{"formula": "tetragonal AlBN2", "sg": "P-4m2, tetragonal", "case": "-2% (100) biaxial strain", "xc": "r2SCAN", "average volume per atom [Å³ per atom]": 7.8}
{"formula": "hexagonal ordered Ge0.5Sn0.5O2", "sg": "P63mc, hexagonal", "xc": "rigid-ion Morse (force field)", "average volume per atom [Å³ per atom]": 24.7}